First-principles data

r2SCAN+rVV10 run on amorphous SiO2 functionalized with 4.1 Si-CH3 groups per square nanometer, reaction BuSH → SBu* + H* (by S-H scission, opening one of the surface's Si-O bonds; BuSH = butanethiol), slab cell with a surface area of 1.45 nm² (remark: this method missed its lab check on barriers; may include the release of crowding strain; one patch of a glass that a learned potential made; the slab may have a lower form) finished: activation barrier (from the adsorbed state) = 1.23 eV, transition-state energy (relative to the separated reactants) = 0.66 eV